DFT results

Calculations on trigonal Ge₇Si (P3m1) with GGA-PBEsol yield a computed energy gap between occupied and unoccupied states of 0.055 eV.

With r2SCAN+D3(BJ)-ATM, we obtain for Bi_Se in trigonal ZrSn₂S₅Se (P3m1) (1-in-4 replacement) a computed energy gap between occupied and unoccupied states of 0.000 eV.

With LDA, we obtain for a neutral Ge interstitial in Ge2STe (Pm) (32-atom cell) a computed energy gap between occupied and unoccupied states of 0.000 eV.

With PW91, we obtain for V_Ge⁰ (site 2 of 6) in trigonal Ge₃Si (P3m1) (32-atom simulation cell) a computed energy gap between occupied and unoccupied states of 0.000 eV.

With HSE, we obtain for substitutional vanadium on the Hf site in monoclinic Li₆Hf₂O₇ (C2/c) (1-in-4 replacement) a computed energy gap between occupied and unoccupied states of 3.036 eV, a total magnetic moment per cell of 1 μ_B and a largest on-site spin moment of 0.975 μ_B.

Calculations on P_O (site 3 of 3) in trigonal Na₁₄Mn₂O₉ (P-3) (1-in-9 replacement) with GGA-PBEsol yield a computed energy gap between occupied and unoccupied states of 0.000 eV.

With GGA-PBEsol, we obtain for N substituting for C in a sheet of C (12.5% N) a computed energy gap between occupied and unoccupied states of 0.000 eV.

With HSE06@PBE, we obtain for Sn_Ta in monoclinic tantalum(V) oxide (C2/m) (with 25% tin) a computed energy gap between occupied and unoccupied states of 3.104 eV, a total magnetic moment per cell of 1 μ_B and a largest on-site spin moment of 0.318 μ_B.

Calculations on orthorhombic SnSi₇ (Amm2) with AM05 yield a computed energy gap between occupied and unoccupied states of 0.129 eV.

With revPBE+D3(BJ), we obtain for As_P⁰ in tetragonal In₂PAs (P-4m2) (32-atom simulation cell) a computed energy gap between occupied and unoccupied states of 0.169 eV.

Calculations on a neutral As vacancy (site 4 of 6) in Ga5BAs6 (P3m1) (48-atom cell) with GGA-PBEsol (remark: doubtful: the moment doesn't fit the electron count, so bands are partly filled on this k-mesh) yield a computed energy gap between occupied and unoccupied states of 0.000 eV.

With GGA-PBEsol, we obtain for Si substituting for Ga in Ga4AsN3 (P-43m) (1 in 16) a computed energy gap between occupied and unoccupied states of 0.000 eV.